Simulation summary

According to r2SCAN+rVV10, C$_{10}$H$_{12}$CdN$_{4}$O$_{4}$ (No. 2) has a formation energy relative to the convex hull of 179 meV/atom, a cohesive energy E$_{c}$ of 4.76 eV per atom and a density of 1.93 g cm⁻³.